Calculated properties

formula, symmetry, system, method, density of states within about 0.4 eV of the Fermi level [states/eV per atom]
In3 Rh2 Ti3, "P-62m, No. 189", "Hf-for-Ti substitution (Hf_Ti), 1 in every 9 substituted", r2SCAN, 0.563
Zr4InGe, P4/mcc, "neutral In-on-Zr antisite, 24-atom cell", LDA, 0.831